Calculated properties

When Ti2BS [P63/mmc] is calculated with r2SCAN meta-GGA, the shear modulus is 124 GPa and the modulus of elasticity in tension is 296 GPa.

When Po2Te3 [C2/m] is calculated with r2SCAN+rVV10, the shear modulus is 11 GPa and the modulus of elasticity in tension is 32 GPa.

When HfNiSi [F-43m] is calculated with r2SCAN meta-GGA, the shear modulus is 97 GPa and the modulus of elasticity in tension is 244 GPa.

We ran r2SCAN meta-GGA on Sr2BeSi2O7 [P-421m] and found that its shear modulus is 63 GPa and its modulus of elasticity in tension is 160 GPa.